compound & space group & theory & remark & result \\
\hline
SnHgSeTe & P-6m2 & DFT-LDA & doubtful: it includes the strain energy of another functional's geometry & formation energy -0.02 eV/atom \\
SnMgO2 & P4mm & PBE+D3(BJ) & - & density 4.249 g/cm³; mean distance to the nearest neighbour 2.057 Å; lattice constant a 3.864 Å; mean distance from the Mg site to its 4 nearest neighbours 2.003 Å \\